Calculated properties

The reaction O-SiH2(NHtBu)* + N2O → O-SiH(NHtBu)(OH)* + N2 (oxidant's insertion; following O-H* + SiH2(NHtBu)2 → O-SiH2(NHtBu)* + tBuNH2; the grafted Si is bonded to one O of the surface) on (101) face of α-cristobalite (SiO2) bearing 4.9 single silanols (≡Si–OH) per square nanometre (1.63 nm² cell) was studied in transition-state theory on r2SCAN+rVV10 (remark: not checked against measurements; a lower path may exist), where its log10 of the reaction rate per free site (s⁻¹) from the gas phase at 1 Torr and 100 °C equals -20.2, its log10 of the reaction rate per free site (s⁻¹) from the gas phase at 1 Torr and 200 °C equals -15.2, its log10 of the reaction rate per free site (s⁻¹) from the gas phase at 1 Torr and 300 °C equals -11.9, its log10 of the reaction rate per free site (s⁻¹) from the gas phase at 1 Torr and 400 °C equals -9.6, its base-10 log of the elementary-step rate constant, in s⁻¹, from the adsorbed initial state at 100 °C equals -13.9 and its base-10 log of the elementary-step rate constant, in s⁻¹, from the adsorbed initial state at 200 °C equals -8.1.

The reaction SiH3CH3(g) → SiH3* + CH3* (dissociative adsorption; the two halves go to neighbouring atoms of two dimers in one row) at whichever two nearby dimer atoms give the lowest path (bare Ge and bare Ge) on clean Ge(001)-(2×1) surface (2.56 nm² cell) was studied in transition-state theory on rev-vdW-DF2//r2SCAN+rVV10 (remark: r2SCAN+rVV10 missed its lab check on barriers; a lower path may exist), where its log10 of the reaction rate per free site in s⁻¹ from the gas at 1 Torr and 300 °C equals -8.6, its log10 of the reaction rate per free site in s⁻¹ from the gas at 1 Torr and 400 °C equals -7.2, its log10 of the reaction rate per free site in s⁻¹ from the gas at 1 Torr and 500 °C equals -6.1, its log10[k(300 °C)/s⁻¹], starting from the adsorbed state equals -1.1, its log10[k(400 °C)/s⁻¹], starting from the adsorbed state equals 0.8 and its log10[k(500 °C)/s⁻¹], starting from the adsorbed state equals 2.2.

The ligand transfer F* + Zn(CH3)2 → CH3* + ZnF(CH3), which hands CH3 to a top Hf atom (originally bonded to 6 F) on HfF4 in amorphous form (1.39 nm² cell) was studied in transition-state theory on RPBE//r2SCAN+rVV10 (remark: r2SCAN+rVV10 missed its lab check on barriers; one site of one small amorphous model; the products lie above the transition state; this method's largest rise lies between other states), where its log10 of the reaction rate per free site (s⁻¹) from the gas at 1 Torr and 150 °C equals -6.7, its log10 of the reaction rate per free site (s⁻¹) from the gas at 1 Torr and 250 °C equals -5.3 and its log10 of the reaction rate per free site (s⁻¹) from the gas at 1 Torr and 350 °C equals -4.3.

Within transition-state theory on HSE06-D3(BJ)//r2SCAN+rVV10, the ligand transfer F* + SiHCl(CH3)2 → H* + SiFCl(CH3)2, which hands H to a top Ga atom (originally bonded to 5 F) on GaF3(01-12), fivefold site (2.01 nm² cell) (remark: r2SCAN+rVV10 missed its lab check on barriers; a lower path may exist) is found to have a log10 of the reaction rate per free site (s⁻¹) from the gas at 1 Torr and 150 °C of -0.4, a log10 of the reaction rate per free site (s⁻¹) from the gas at 1 Torr and 250 °C of -0.4, a log10 of the reaction rate per free site (s⁻¹) from the gas at 1 Torr and 350 °C of -0.4, a log10 of the kinetic constant in s⁻¹ for the adsorbed molecule passing over the barrier at 150 °C of -0.2, a log10 of the kinetic constant in s⁻¹ for the adsorbed molecule passing over the barrier at 250 °C of 2.1 and a log10 of the kinetic constant in s⁻¹ for the adsorbed molecule passing over the barrier at 350 °C of 3.7.

Within transition-state theory on r2SCAN+rVV10, the reaction PH3(g) + CH3* → PH2* + CH4(g) (exchange with a surface group; the molecule's H atom bonds to the surface group's C atom, and the rest of the molecule stays on the surface) at a surface In atom on otherwise bare InSb(110) (a neighbouring Sb bears H, 1.80 nm² cell) (remark: not checked against measurements) is found to have a log10 of the reaction rate per free site in s⁻¹ from the gas at 1 Torr and 300 °C of -2.1, a log10 of the reaction rate per free site in s⁻¹ from the gas at 1 Torr and 400 °C of -1.5, a log10 of the reaction rate per free site in s⁻¹ from the gas at 1 Torr and 500 °C of -1.1, a log10[k(300 °C)/s⁻¹], starting from the adsorbed state of 2.4, a log10[k(400 °C)/s⁻¹], starting from the adsorbed state of 3.7 and a log10[k(500 °C)/s⁻¹], starting from the adsorbed state of 4.7.

The ligand transfer O* + SO2Cl2 → O-SO2Cl* + Cl*, which hands Cl to a top Sc atom (originally bonded to 5 O) on clean bixbyite Sc2O3(111) (1.67 nm² cell) was studied in transition-state theory on rev-vdW-DF2//r2SCAN+rVV10 (remark: not checked against measurements; the ligand ends on another atom), where its log10 of the reaction rate per free site (s⁻¹) from the gas at 1 Torr and 150 °C equals 1.1, its log10 of the reaction rate per free site (s⁻¹) from the gas at 1 Torr and 250 °C equals 0.9, its log10 of the reaction rate per free site (s⁻¹) from the gas at 1 Torr and 350 °C equals 0.8, its log10 of the kinetic constant in s⁻¹ for the adsorbed molecule passing over the barrier at 150 °C equals 5.1, its log10 of the kinetic constant in s⁻¹ for the adsorbed molecule passing over the barrier at 250 °C equals 6.4 and its log10 of the kinetic constant in s⁻¹ for the adsorbed molecule passing over the barrier at 350 °C equals 7.3.

Within transition-state theory on HSE06-D3(BJ)//r2SCAN+rVV10 with a CCSD(T) cluster correction, the etch step (*N)SiF3 + HF(g) → *NH + SiF4(g) (HF breaking the last Si-N back bond, with a neighbouring group of the surface as the proton's relay; once the site has reacted with 2 HF; the site also has a dative bond to *NH2) on β-Si3N4(10-10) (NH2: 4.5 nm⁻², NH: 4.5 nm⁻²) (1.32 nm² cell) (remark: r2SCAN+rVV10 missed its lab check on barriers; this method's largest rise lies between other states) is found to have a log10 of the reaction rate per free site in s⁻¹ from the gas phase at 1 Torr and 250 °C of -1.7, a log10 of the reaction rate per free site in s⁻¹ from the gas phase at 1 Torr and 600 °C of 1.3, a log base 10 of the per-second reaction rate constant of the adsorbed species at 25 °C of -9.2, a log base 10 of the per-second reaction rate constant of the adsorbed species at 250 °C of 1.5 and a log base 10 of the per-second reaction rate constant of the adsorbed species at 600 °C of 7.2.

Within transition-state theory on HSE06-D3(BJ)//r2SCAN+rVV10, the reaction O-H* + WF6 → O-WF5* + HF (first ligand exchange) on OH-terminated 4H-SiC(0001) (one OH per surface Si) (0.98 nm² cell) (remark: r2SCAN+rVV10 missed its lab check on barriers; a lower path may exist; on the hexagonally stacked one of this polytype's two terraces) is found to have a log10 of the reaction rate per free site in s⁻¹ from the gas at 1 Torr and 100 °C of -8.3, a log10 of the reaction rate per free site in s⁻¹ from the gas at 1 Torr and 200 °C of -6.6, a log10 of the reaction rate per free site in s⁻¹ from the gas at 1 Torr and 300 °C of -5.4, a log10 of the reaction rate per free site in s⁻¹ from the gas at 1 Torr and 400 °C of -4.6, a log10[k(100 °C)/s⁻¹], starting from the adsorbed state of -1.4 and a log10[k(200 °C)/s⁻¹], starting from the adsorbed state of 1.1.

Within transition-state theory on HSE06-D3(BJ)//r2SCAN+rVV10 with a ωB97M-V cluster correction, the etch step (*Si)2SiCl2 + HCl(g) → (*Si)SiCl3 + *SiH (HCl breaking the Si-Si back bond; once the site has reacted with 1 Cl2) on Si0.5Ge0.5(100)-(2×1), with one Cl on each dimer atom (at the Si that starts bonded to Cl at 2.04, Cl at 2.06, Si at 2.33 and Si at 2.33 Å, whose 2.33 Å bond breaks, 1.22 nm² cell) (remark: r2SCAN+rVV10 missed its lab check on barriers; includes the strain of a crowded layer; one random arrangement of the alloy) is found to have a log10 of the reaction rate per free site in s⁻¹ from the gas phase at 1 Torr and 25 °C of -29.7, a log10 of the reaction rate per free site in s⁻¹ from the gas phase at 1 Torr and 250 °C of -15.9, a log10 of the reaction rate per free site in s⁻¹ from the gas phase at 1 Torr and 600 °C of -8.5, a log base 10 of the per-second reaction rate constant of the adsorbed species at 25 °C of -23.3 and a log base 10 of the per-second reaction rate constant of the adsorbed species at 250 °C of -8.6.

The reaction Ge2H6(g) + Cl* → GeH3* + GeH3Cl(g) (exchange with a surface group; the two bonds swap partners) at a surface Sn atom next to Ge on Cl-covered Ge(001)-2×1 (2.56 nm² cell) was studied in transition-state theory on RPBE//r2SCAN+rVV10 (remark: not checked against measurements; other bonds change too; this method's largest rise lies between other states), where its log10 of the reaction rate per free site in s⁻¹ from the gas at 1 Torr and 300 °C equals -14.1, its log10 of the reaction rate per free site in s⁻¹ from the gas at 1 Torr and 400 °C equals -11.6 and its log10 of the reaction rate per free site in s⁻¹ from the gas at 1 Torr and 500 °C equals -9.7.

Within transition-state theory on ωB97M-V//r2SCAN+rVV10, the reaction PH3(g) → PH2* + H* (dissociative adsorption; PH2 goes to the Ga atom and H to the As atom) at two bonded surface atoms (bare Ga and bare As) on clean (2×2)-reconstructed GaAs(111)A surface (1.66 nm² cell) (remark: r2SCAN+rVV10 missed its lab check on barriers) is found to have a log10 of the reaction rate per free site in s⁻¹ from the gas at 1 Torr and 400 °C of -5.4, a log10 of the reaction rate per free site in s⁻¹ from the gas at 1 Torr and 550 °C of -3.9, a log10 of the reaction rate per free site in s⁻¹ from the gas at 1 Torr and 700 °C of -2.8, a log10[k(400 °C)/s⁻¹], starting from the adsorbed state of 1.4, a log10[k(550 °C)/s⁻¹], starting from the adsorbed state of 3.3 and a log10[k(700 °C)/s⁻¹], starting from the adsorbed state of 4.7.

Within transition-state theory on HSE06-D3(BJ)//r2SCAN+rVV10, the ligand transfer F* + Ga(CH3)3 → CH3* + GaF(CH3)2, which hands CH3 to a top Hf atom (originally bonded to 5 F and 1 O) on amorphous HfO2 with 6.7 F per nm² (1.19 nm² cell) (remark: r2SCAN+rVV10 missed its lab check on barriers; a higher saddle may lie on the way; a lower path may exist; one patch of a glass that a learned potential made; the barrier may be largely the molecule's release from another site; the products lie above the transition state; the saddle may be that of another motion; the surface is metastable, as it has a lower form) is found to have a log10 of the reaction rate per free site (s⁻¹) from the gas at 1 Torr and 150 °C of -7.3, a log10 of the reaction rate per free site (s⁻¹) from the gas at 1 Torr and 250 °C of -5.8, a log10 of the reaction rate per free site (s⁻¹) from the gas at 1 Torr and 350 °C of -4.8, a log10 of the kinetic constant in s⁻¹ for the adsorbed molecule passing over the barrier at 150 °C of -4.9, a log10 of the kinetic constant in s⁻¹ for the adsorbed molecule passing over the barrier at 250 °C of -1.3 and a log10 of the kinetic constant in s⁻¹ for the adsorbed molecule passing over the barrier at 350 °C of 1.2.

Within transition-state theory on rev-vdW-DF2//r2SCAN+rVV10, the reaction H2S(g) → SH* + H* (dissociative adsorption; SH goes to the In atom and H to the P atom) at two bonded surface atoms (bare In and bare P) on clean InP(111)A-2×2 (1.80 nm² cell) (remark: r2SCAN+rVV10 missed its lab check on barriers) is found to have a log10 of the reaction rate per free site in s⁻¹ from the gas at 1 Torr and 400 °C of 2.1, a log10 of the reaction rate per free site in s⁻¹ from the gas at 1 Torr and 550 °C of 2.2, a log10 of the reaction rate per free site in s⁻¹ from the gas at 1 Torr and 700 °C of 2.4, a log10[k(400 °C)/s⁻¹], starting from the adsorbed state of 9.2, a log10[k(550 °C)/s⁻¹], starting from the adsorbed state of 9.7 and a log10[k(700 °C)/s⁻¹], starting from the adsorbed state of 10.0.

The ligand transfer F* + SiHCl(CH3)2 → Cl* + SiHF(CH3)2, which hands Cl to a top Pb atom (originally bonded to 7 F) on (111) surface of β-PbF2 (1.35 nm² cell) was studied in transition-state theory on HSE06-D3(BJ)//r2SCAN+rVV10 (remark: r2SCAN+rVV10 missed its lab check on barriers), where its log10 of the reaction rate per free site (s⁻¹) from the gas at 1 Torr and 150 °C equals 1.0, its log10 of the reaction rate per free site (s⁻¹) from the gas at 1 Torr and 250 °C equals 0.8, its log10 of the reaction rate per free site (s⁻¹) from the gas at 1 Torr and 350 °C equals 0.8, its log10 of the kinetic constant in s⁻¹ for the adsorbed molecule passing over the barrier at 150 °C equals 7.0, its log10 of the kinetic constant in s⁻¹ for the adsorbed molecule passing over the barrier at 250 °C equals 7.8 and its log10 of the kinetic constant in s⁻¹ for the adsorbed molecule passing over the barrier at 350 °C equals 8.4.

The ligand transfer F* + HBr → Br* + HF, which hands Br to a top In atom (originally bonded to 6 F) on InF3(01-12) (1.17 nm² cell) was studied in transition-state theory on HSE06-D3(BJ)//r2SCAN+rVV10 (remark: r2SCAN+rVV10 missed its lab check on barriers), where its log10 of the reaction rate per free site (s⁻¹) from the gas at 1 Torr and 250 °C equals 4.6, its log10 of the reaction rate per free site (s⁻¹) from the gas at 1 Torr and 350 °C equals 4.3, its log10 of the kinetic constant in s⁻¹ for the adsorbed molecule passing over the barrier at 150 °C equals 11.3, its log10 of the kinetic constant in s⁻¹ for the adsorbed molecule passing over the barrier at 250 °C equals 11.5 and its log10 of the kinetic constant in s⁻¹ for the adsorbed molecule passing over the barrier at 350 °C equals 11.7.

Within transition-state theory on rev-vdW-DF2//r2SCAN+rVV10, the reaction O-GaCl2* + H2O → O-GaCl(OH)* + HCl (co-reactant's ligand exchange; following O-H* + GaCl3 → O-GaCl2* + HCl; the grafted Ga is bonded to one O and one OH of the surface) on bixbyite In2O3(111) ALD starting surface with 3.4 bridging hydroxyls (OH) per nm² (1.78 nm² cell) (remark: r2SCAN+rVV10 missed its lab check on barriers; a lower path may exist; the barrier may be largely the molecule's release from another site; the products lie above the transition state) is found to have a log10 of the reaction rate per free site in s⁻¹ from the gas at 1 Torr and 200 °C of 0.2, a log10 of the reaction rate per free site in s⁻¹ from the gas at 1 Torr and 300 °C of 0.7, a log10 of the reaction rate per free site in s⁻¹ from the gas at 1 Torr and 400 °C of 1.2, a log10[k(100 °C)/s⁻¹], starting from the adsorbed state of -1.4, a log10[k(200 °C)/s⁻¹], starting from the adsorbed state of 1.9 and a log10[k(300 °C)/s⁻¹], starting from the adsorbed state of 4.0.

The ligand transfer F* + SiFCl3 → Cl* + SiF2Cl2, which hands Cl to a top La atom (originally bonded to 9 F) on LaF3(0001) (1.33 nm² cell) was studied in transition-state theory on RPBE//r2SCAN+rVV10 (remark: r2SCAN+rVV10 missed its lab check on barriers; a lower path may exist; other bonds change too), where its log10 of the reaction rate per free site (s⁻¹) from the gas at 1 Torr and 150 °C equals -9.3, its log10 of the reaction rate per free site (s⁻¹) from the gas at 1 Torr and 250 °C equals -7.4 and its log10 of the reaction rate per free site (s⁻¹) from the gas at 1 Torr and 350 °C equals -6.1.

The reaction O-Sn(tBu)(NMe2)2* + H2O → O-Sn(tBu)(NMe2)(OH)* + HNMe2 (co-reactant's ligand exchange; following O-H* + Sn(tBu)(NMe2)3 → O-Sn(tBu)(NMe2)2* + HNMe2; the grafted Sn is bonded to one O of the surface) on hydroxylated rutile-phase SnO2(110) bearing 4.7 terminal and 4.7 bridging OH groups per nm² (1.29 nm² cell) was studied in transition-state theory on r2SCAN+rVV10 (remark: this method missed its lab check on barriers; a lower path may exist; sensitive to the slab's thickness), where its log10 of the reaction rate per free site in s⁻¹ from the gas at 1 Torr and 100 °C equals 4.7, its log10 of the reaction rate per free site in s⁻¹ from the gas at 1 Torr and 200 °C equals 4.2, its log10 of the reaction rate per free site in s⁻¹ from the gas at 1 Torr and 300 °C equals 3.8, its log10 of the reaction rate per free site in s⁻¹ from the gas at 1 Torr and 400 °C equals 3.6, its log10[k(100 °C)/s⁻¹], starting from the adsorbed state equals 7.6 and its log10[k(200 °C)/s⁻¹], starting from the adsorbed state equals 8.8.

Within transition-state theory on HSE06-D3(BJ)//r2SCAN+rVV10 with a ωB97M-V cluster correction, the etch step (*Si)2(*SiI)SiI + HF(g) → (*Si)2(*SiI)SiF + HI(g) (HF replacing I) on Si(100)-(2×1), with one I on each dimer atom (1.18 nm² cell) (remark: r2SCAN+rVV10 missed its lab check on barriers; includes the strain of a crowded layer) is found to have a log10 of the reaction rate per free site in s⁻¹ from the gas phase at 1 Torr and 25 °C of -16.2, a log10 of the reaction rate per free site in s⁻¹ from the gas phase at 1 Torr and 250 °C of -8.0, a log10 of the reaction rate per free site in s⁻¹ from the gas phase at 1 Torr and 600 °C of -3.6, a log base 10 of the per-second reaction rate constant of the adsorbed species at 25 °C of -10.4 and a log base 10 of the per-second reaction rate constant of the adsorbed species at 250 °C of -1.1.

The reaction H(g) + SiH2Cl* → SiH2* + HCl(g) (abstraction by a radical) at a surface C atom on 2×1-reconstructed diamond(001) surface, otherwise fully H-terminated (a neighbouring C bears H, 1.01 nm² cell) was studied in transition-state theory on RPBE//r2SCAN+rVV10 (remark: r2SCAN+rVV10 missed its lab check on barriers), where its log10 of the reaction rate per free site in s⁻¹ from the gas at 1 Torr and 700 °C equals 3.2, its log10 of the reaction rate per free site in s⁻¹ from the gas at 1 Torr and 900 °C equals 3.6 and its log10 of the reaction rate per free site in s⁻¹ from the gas at 1 Torr and 1100 °C equals 3.9.

Within transition-state theory on ωB97M-V//r2SCAN+rVV10, the ligand transfer F* + Hacac → acac* + HF, which hands acac to a top Ba atom (originally bonded to 7 F) on BaF2(111) (1.48 nm² cell) (remark: r2SCAN+rVV10 missed its lab check on barriers; a lower path may exist; the products lie above the transition state) is found to have a log10 of the reaction rate per free site (s⁻¹) from the gas at 1 Torr and 150 °C of 1.2, a log10 of the reaction rate per free site (s⁻¹) from the gas at 1 Torr and 250 °C of 1.2, a log10 of the reaction rate per free site (s⁻¹) from the gas at 1 Torr and 350 °C of 1.2, a log10 of the kinetic constant in s⁻¹ for the adsorbed molecule passing over the barrier at 150 °C of 4.4, a log10 of the kinetic constant in s⁻¹ for the adsorbed molecule passing over the barrier at 250 °C of 6.1 and a log10 of the kinetic constant in s⁻¹ for the adsorbed molecule passing over the barrier at 350 °C of 7.3.

The etch step *ZnF + HF(g) → *ZnF-F + H (on 1 O), where F is shared with Zn (HF splitting its H-F bond; once the site has reacted with 1 HF) on bare WZ ZnO (10-10) surface (1.34 nm² cell) was studied in transition-state theory on rev-vdW-DF2//r2SCAN+rVV10 (remark: not checked against measurements; a barrierless path may exist; a higher saddle may lie on the way; a lower path may exist), where its log10 of the reaction rate per free site in s⁻¹ from the gas phase at 1 Torr and 600 °C equals 4.6, its log base 10 of the per-second reaction rate constant of the adsorbed species at 25 °C equals 2.3, its log base 10 of the per-second reaction rate constant of the adsorbed species at 250 °C equals 6.8 and its log base 10 of the per-second reaction rate constant of the adsorbed species at 600 °C equals 9.3.